NbSbP2O10 (P4mm); r2SCAN+D3(BJ)-ATM (remark: doubtful: it includes the strain energy of another functional's geometry); alloy formation enthalpy from the P4/nmm parent compounds NbPO5 and SbPO5 5.701 meV atom⁻¹